RPBE//rev-vdW-DF2 run on SiH2Cl2 adsorbed on the Ni/Si-terminated (111) surface of NiSi at an acetylacetonate precoverage of 1.9 nm⁻², 1.54 nm² cell, acac: acetylacetonate (remark: the same calculation in rev-vdW-DF2 missed its lab check on clean surfaces; the clean surface's cell may differ in width; it binds differently on the clean surface) finished: E_ads − E_ads(clean surface), positive if weaker = 0.34 eV
r2SCAN on r2SCAN+rVV10 geometries run on Y impurity replacing Hf at the 180° DW on (100) in the polar o-phase (Pca2_1) of Hf0.5Zr0.5O2, domains sharing one tetragonal pattern with their polar layers in register, cation types alternating plane by plane along c, charge -1, defect site (0, 0, 0) of the paraelectric parent cell, wall coverage of one defect per 51 Å² (remark: not checked against measurements; the two domains differ here, though by symmetry they shouldn't; uncorrected for its images' field, which can attract the wall) finished: absolute difference in defect energy between the two domains = 0.035 eV
RPBE//rev-vdW-DF2 run on reaction Ru(chd)* → Ru(cyclo[CH2CHCHCHCHCH])* + H* on Ru/Si-terminated CsCl-type RuSi(110), chd: 1,3-cyclohexadiene (remark: the barrier may be too low, as DFT didn't follow the whole path) finished: activation energy from the adsorbed reactant = 0.48 eV
r2SCAN with semicore states run on amorphous form of InGaZnO4, In atom (bonded to 6 O at 2.12 to 2.21 Å), quenched sample no. 8, free of defects (remark: such values missed their lab check, which had only other elements; a learned potential made the glass) finished: ¹¹⁵In nuclear quadrupole coupling constant (C_Q) = 133 MHz
optB88-vdW//r2SCAN+rVV10 run on amorphous SiO2 with 4.1 OH per nm², reaction O-[C8H11O2Si]* + HfCp(NMe2)3 → O-Hf(C5H5)(NMe2)2* + [C8H11O2Si]NMe2 (HfCp(NMe2)3 = (cyclopentadienyl)tris(dimethylamido)hafnium) at a full inhibitor layer of trimethoxy(phenyl)silane (bound by SiPh(OMe)3 + H* → SiC8H11O2* + CH4O; 2.1 per nm²), less one molecule per cell,, 1.45 nm² cell (remark: not checked against measurements; an unconfirmed saddle; one patch of a glass that a learned potential made; the reference layer relaxed to a lower form; the slab has a lower form) finished: ΔE‡ relative to the separated reactants = 0.42 eV, E_a from the adsorbed state = 1.89 eV
r2SCAN ΔSCF on r2SCAN+rVV10 geometries run on fluorinated m-HfO2(001) with 7.6 bridging F/nm², surface O atom (bonded to 2 Hf; 0.2 Å below the surface's top heavy atom; one of 4 alike) (remark: its lab check passed, but had no case like this; one of several forms of this termination; the surface is metastable, as it has a lower form) finished: O 1s CEBE (vs. vacuum, calibrated to one measured line) = 535.68 eV, oxygen 1s core-electron binding energy shift (ΔCEBE) from the same level in the substrate = -0.76 eV, ΔBE_initial(O 1s) vs. substrate peak = -0.95 eV, final-state contribution to the O 1s core-level shift relative to the substrate peak = 0.19 eV
r2SCAN run on cubic diamond (carbon), Al in an interstitial position finished: Bader charge on Al for defect charge state q = +3 = 2.53 e, Bader charge on Al for defect charge state q = +2 = 2.52 e, Bader charge on Al for defect charge state q = +1 = 2.51 e, Bader charge on Al for defect charge state q = 0 = 2.48 e, Bader charge on Al for defect charge state q = -1 = 2.48 e, Bader charge on Al for defect charge state q = -2 = 2.48 e
PBEsol run on wurtzite Al0.75Sc0.25N with 16.7% Gd on the cation sublattice, no applied stress, one SQS realization with cell contents Al28Sc12Gd8N48 (remark: the same calculation in r2SCAN+rVV10 missed its lab check) finished: electronic dielectric constant in the basal plane = 5.85, ε_∞ parallel to c = 6.08
r2SCAN run on an N vacancy near the interface of pseudomorphic Al0.25Ga0.75N on GaN(0001), 4.1 Å into the Al0.25Ga0.75N from interface 2, the N face, (000-1), of GaN against Al0.25Ga0.75N, at a site bonded to 1 Al + 3 Ga, Fermi level at the VBM of GaN, against N2 molecules (remark: one site in one model; not checked against measurements) finished: defect formation energy in charge state +3 = 2.59 eV, defect formation energy in charge state +2 = 2.46 eV, defect formation energy in charge state +1 = 2.31 eV, defect formation energy in charge state 0 = 4.74 eV, defect formation energy in charge state -1 = 7.45 eV
r2SCAN+rVV10 run on 180° domain wall parallel to (31-40) in BN (wurtzite, P6_3mc), an IDB* broken by a kink at every 3.5 cells, which steps forward by shifting these kinks along, with both directions across the polar axis strained by -2% (remark: not checked against measurements) finished: γ_DW = 1003.0 mJ/m², activation energy per unit area for moving the entire domain wall one step = 485.6 mJ/m², E_c for barrierless motion of the whole domain wall (0 K) = 69 MV/cm, polarization difference across the domain wall = 440.2 μC cm⁻²
HSE06-D3(BJ) on r2SCAN+rVV10 geometries run on one Ne atom on free-standing monolayer h-BN with a triangular nine-atom hole (six B and three N) whose 9 rim atoms each carry one H, at the TS for diffusion through the layer finished: calculated gap between the highest occupied and lowest unoccupied states at Γ for a sheet supercell of 96 atoms = 5.36 eV
RPBE//r2SCAN+rVV10 run on rearranged form of bare β-Ga2O3(010), after replacing 5.1 O per nm² by 2 Br each, reaction O(surface) + 2 HBr(g) → 2 Br(surface) + H2O(g), 1.37 nm² cell (remark: not checked against measurements; a rebuilt layer, which a real surface needn't reach) finished: average reaction energy from zero to this coverage = -1.21 eV, mean reaction energy between 2.9 nm⁻² and this coverage = -0.38 eV
rev-vdW-DF2 on r2SCAN+rVV10 geometries run on one He atom on free-standing monolayer h-BN with a triangular nine-atom hole (six B and three N) whose 9 rim atoms each carry one H (remark: r2SCAN+rVV10 missed its lab check on the few such cases measured; partly strain, at r2SCAN+rVV10's lattice constant; only a gas that has settled in a well meets a barrier) finished: ΔE_TS for permeation (vs. free gas) = -0.001 eV
transition-state theory on r2SCAN+rVV10 run on Si0.5Ge0.5(100)(2×1) with two H per dimer (one on each atom), etch step (*Si)2Ge(OH)2 + H2O(g) + H2O(g) → (*Si)Ge(OH)3 + *SiH + H2O(g) (H2O breaking the Ge-Si back bond, with a second H2O as the proton's relay; once the site has reacted with 1 H2O), Ge center, neighbors before reaction O (1.79 Å), O (1.81 Å), Si (2.40 Å) and Si (2.41 Å), scission of the 2.40 Å bond, 1.22 nm² cell (remark: this method missed its lab check on barriers; one random arrangement of the alloy) finished: base-10 logarithm of the first-order rate constant in s⁻¹ for reaction of the adsorbed reactant at 25 °C = -23.7, base-10 logarithm of the first-order rate constant in s⁻¹ for reaction of the adsorbed reactant at 250 °C = -8.6, base-10 logarithm of the first-order rate constant in s⁻¹ for reaction of the adsorbed reactant at 600 °C = -0.6
r2SCAN run on amorphous indium gallium zinc oxide with an atomic ratio of In:Ga:Zn = 2:1:3, Ga atom (bonded to 4 O; 3.89 Å from the defect) at an O vacancy (charge +2; the missing O was bonded to 2 In, 1 Ga and 1 Zn; nearest metals In at 2.2 Å, Ga at 2.3 Å, In at 2.3 Å, Zn at 2.9 Å and Zn at 3.4 Å) (remark: not checked against measurements; a learned potential made the glass; includes a lasting rearrangement of the glass; without the cell's charged background, about 0.2 eV higher per unit of positive charge; with the core hole its sign may differ) finished: initial-state ΔBE(Ga 1s) vs. the Ga mean in the defect-free film = -0.05 eV, defect-induced initial-state shift in the Ga 1s binding energy of the same atom = 0.13 eV
rev-vdW-DF2//r2SCAN+rVV10 run on (100) HfF4 surface, reaction Hf* + 4 F* + 2 SiCl4(g) → Hf vacancy + HfF2Cl2(g) + 2 SiFCl3(g) at a top Hf atom (originally bonded to 6 F), lateral cell area of 1.52 nm² (remark: r2SCAN+rVV10 missed its lab check on which materials etch) finished: ΔE_overall per atom removed = 2.15 eV
HSE06-D3(BJ)//r2SCAN+rVV10 run on Ge(111) terminated by one H atom per outermost Ge atom, reaction Ge-H* + HfCl4 → Ge-HfCl3* + HCl (ligand exchange on a hydrogen-ended surface), 1.25 nm² slab cell (remark: not checked against measurements) finished: pre-reaction adsorption energy, negative when bound = -0.66 eV, net reaction energy including product desorption, from separated reactants to separated products = 0.88 eV, reaction energy ΔE, separated reactants → adsorbed products (before desorption) = 0.69 eV, ΔE_des of the gaseous product = 0.19 eV
r2SCAN+rVV10 run on bare anatase TiO2(101), top Ti atom (originally bonded to 5 O) carrying 4 acac (the surface has 4 H on its O atoms), 1.55 nm² cell (remark: crowded by its periodic images) finished: Bader charge q of the titanium atom = 2.37 e, overall QTAIM (Bader) charge of the ligands = -2.48 e, outward displacement Δz of the titanium atom = 2.82 Å, minimum Ti-surface bond length = 1.77 Å, remaining surface coordination of the Ti atom, ligands excluded = 1
rev-vdW-DF2 run on inward hopping of N at the Al termination of RuAl(100), N areal density 1.4 nm⁻², initial state: most stable surface site, final state: most stable subsurface site no deeper than 2.15 Å (remark: not checked against measurements) finished: overall barrier height excluding zero-point energy = 2.72 eV, change in the energy barrier on including zero-point energy = 0 eV, frequency prefactor evaluated at 300 °C = 5.1e+12 s⁻¹
harmonic transition-state theory on optB88-vdW//rev-vdW-DF2 run on CH3C(C)CH3(a) → CH3C(C)CH2(a) + H(a) on the Ni(111) facet (remark: the same calculation in rev-vdW-DF2 missed its lab check on barriers) finished: log10 of the forward rate constant in s⁻¹ at 200 °C = 4.3, log10 of the forward rate constant in s⁻¹ at 300 °C = 5.7, log10 of the forward rate constant in s⁻¹ at 400 °C = 6.7, base-10 logarithm of the per-site reverse rate constant in s⁻¹ at 300 °C and unit coverages = 7.5
r2SCAN+rVV10 run on Zn and Si co-doped wurtzite GaN (12.5% and 12.5% of cation sites, respectively), no applied stress, one SQS realization with cell contents Ga36Zn6Si6N48 (remark: not checked against measurements) finished: stiffened longitudinal acoustic velocity along c = 8.26 km s⁻¹
r2SCAN run on nitrogen substituting for oxygen in amorphous indium zinc oxide with In:Zn = 5:1, site: O, original bonds: O–In 2.04 Å, O–In 2.07 Å, O–In 2.11 Å (remark: a learned potential made the glass; not checked against measurements, and a related check on crystals missed; one site in one model) finished: ΔE for filling V_O with ½N2 (q = 0 → -1, E_F = E_CBM, negative if favorable) = 1.94 eV, ΔE for filling V_O with ½N2 (q = +2 → -1, E_F = E_CBM, negative if favorable) = 2.49 eV
r2SCAN+rVV10 run on hydroxylated monoclinic ZrO2(-111) with 4.5 bridging OH nm⁻², reaction [C4H9S]* + HfCl4 → Cl* + [C4H9S]HfCl3 at a full inhibitor layer of butanethiol (bound by BuSH + OH* → C4H9S* + H2O; 3.0 per nm²), less one molecule per cell,, lateral cell area: 1.33 nm² (remark: not checked against measurements) finished: net reaction energy with reactants and products at infinite separation = 0.55 eV
r2SCAN with HSE06 band edges + a hydrogenic model with r2SCAN's band mass run on zinc blende cadmium(II) sulfide, Zn in an interstitial position (remark: a lower state may be missing) finished: (2+/+) charge transition level above the VBM = 2.00 eV, (2+/+) charge transition level below the CBM = 0.11 eV, (+/0) charge transition level above the VBM = 2.08 eV, (+/0) charge transition level below the CBM = 0.03 eV